1. Ti2Ta3 (space group C2/m): DFT-PBEsol density of states within about 0.2 eV of the Fermi level 1.647 states/eV per atom, shear modulus (Hill average) 48.69 GPa, Young's modulus (Hill average) 133.0 GPa, Poisson's ratio (Hill average) 0.366, longitudinal speed of sound in a polycrystal 4.323 km/s, transverse speed of sound in a polycrystal 1.987 km/s
2. NbZn2Al3 (space group P4/mmm): DFT (LDA) density of states within about 0.2 eV of the Fermi level 0.335 states/eV per atom
3. RuIr (space group P-6m2): DFT (LDA) density of states within about 0.2 eV of the Fermi level 0.853 states/eV per atom, mean Fermi velocity 5.677 10⁵ m/s
4. TiV2Ru (space group F-43m): HISS density of states within about 0.2 eV of the Fermi level 0.966 states/eV per atom, mean Fermi velocity 4.313 10⁵ m/s
5. Ti3AlC (space group Pm-3m), +0.75% uniaxial strain along [110]: WC density of states within about 0.2 eV of the Fermi level 0.604 states/eV per atom
6. Ni4AuSn3 (space group P4/mmm), on the lattice of Ni4AuGa3: DFT (LDA) density of states within about 0.2 eV of the Fermi level 0.384 states/eV per atom
7. V2Sn (space group I4/mmm): MS-PBEl density of states within about 0.2 eV of the Fermi level 0.658 states/eV per atom, mean Fermi velocity 3.257 10⁵ m/s
8. CoMgSb (space group F-43m): DFT-PBEsol density of states within about 0.2 eV of the Fermi level 0.891 states/eV per atom, mean Fermi velocity 4.463 10⁵ m/s, shear modulus (Hill average) 48.41 GPa, Young's modulus (Hill average) 124.8 GPa, elastic constant C11 169.6 GPa, elastic constant C12 63.40 GPa
9. PtAu (space group Pm-3m): hybrid DFT (HSE06) density of states within about 0.2 eV of the Fermi level 0.561 states/eV per atom, mean Fermi velocity 5.590 10⁵ m/s
10. MgHg3O4 (space group I4/mmm): rev-vdW-DF2 density of states within about 0.2 eV of the Fermi level 0.100 states/eV per atom
11. Nb3Te2 (space group I4/mmm), -1% biaxial strain in the (001) plane: HSE06+D3(BJ) density of states within about 0.2 eV of the Fermi level 0.428 states/eV per atom, energy relative to the unstrained cell 4.583 meV/atom, mean in-plane stress, positive in tension -3.505 GPa
12. RuPdSi2 (space group Fm-3m): DFT-PBEsol density of states within about 0.2 eV of the Fermi level 0.913 states/eV per atom, mean Fermi velocity 3.819 10⁵ m/s, elastic constant C11 206.8 GPa, elastic constant C12 226.3 GPa, elastic constant C44 64.24 GPa, Drude plasma energy (mean over directions) 6.809 eV